{"compound": "gas-phase dissociative ionization e⁻ + BMe2(OCH2CF3) → BMe(OCH2CF3) + CH3⁺ + 2 e⁻", "method": "ωB97M-V//ωB97X-D3(BJ)", "remark": "not checked against measurements", "thermodynamic threshold energy at 0 K [eV]": 14.25}
{"compound": "amorphous SiO₂ surface model (OH coverage = 4.1 nm⁻²)", "system": "band of the bend of OH bonded to Si (the highest in wavenumber of 4 such; one mode per cell) at the reacting site before the step O-H* + Hf(NEtMe)4 → O-Hf(NEtMe)3* + HNEtMe, cell area 1.5 nm²", "method": "PBEsol", "remark": "not checked against measurements; one small patch, and a learned potential made the glass", "IR intensity per cell with the field normal to the surface [km/mol]": 21}